Calculated properties

r2SCAN molecular dynamics run on initially bare amorphous HfO2, then modified (added HBr: 0.8 per nm²), recoil ejection of OH from the surface, kick along the outward normal to the group OH as a whole, which has 2 O-Hf bonds to the surface and whose O lies 1.17 Å below the highest atom, 1.19 nm² cell at 0 K, one trajectory after a recoil of 8.44 eV (remark: a learned potential made the glass) finished: highest force resisting detachment of OH from the surface = 3.58 eV/Å, OH rise at max. force = 0.89 Å, OH desorption angle, measured from the normal as it comes clear = 45 degrees, lateral center-of-mass kinetic energy of OH upon detachment from the surface = 0.63 eV, internal kinetic energy of OH at the moment of escape = 0.20 eV, total kinetic energy of the slab atoms at the moment the OH comes clear = 0.37 eV